cubic ordered Zr₀.₁₂₅Ti₀.₈₇₅N (space group Fm3̄m)
functional: r2SCAN meta-GGA
largest phonon frequency in the Brillouin zone: 662 cm⁻¹
arithmetic mean of the phonon frequencies: 380 cm⁻¹
Debye temperature θ_D from the average phonon frequency: 729 K
widest phononic band gap: 172 cm⁻¹
zero-point energy (ZPE): 70.7 meV per atom
gravimetric heat capacity at constant volume (298 K): 0.554 J/g·K

tetragonal RuSn₂ (space group I4/mcm)
functional: r2SCAN meta-GGA
largest phonon frequency in the Brillouin zone: 229 cm⁻¹
arithmetic mean of the phonon frequencies: 126 cm⁻¹
Debye temperature θ_D from the average phonon frequency: 242 K
widest phononic band gap: 0 cm⁻¹
zero-point energy (ZPE): 23.5 meV per atom
gravimetric heat capacity at constant volume (298 K): 0.214 J/g·K

monoclinic BaCo₂(PO₄)₂ (space group P2₁/c)
functional: r²SCAN+U
largest phonon frequency in the Brillouin zone: 1148 cm⁻¹
maximum ω_LO(Γ): 1148 cm⁻¹
arithmetic mean of the phonon frequencies: 440 cm⁻¹
Debye temperature θ_D from the average phonon frequency: 844 K
widest phononic band gap: 295 cm⁻¹
zero-point energy (ZPE): 81.9 meV per atom

orthorhombic NbO(PO₄) (space group Pna2₁)
functional: r2SCAN meta-GGA
largest phonon frequency in the Brillouin zone: 1236 cm⁻¹
maximum ω_LO(Γ): 1234 cm⁻¹
arithmetic mean of the phonon frequencies: 476 cm⁻¹
Debye temperature θ_D from the average phonon frequency: 913 K
widest phononic band gap: 83 cm⁻¹
zero-point energy (ZPE): 88.5 meV per atom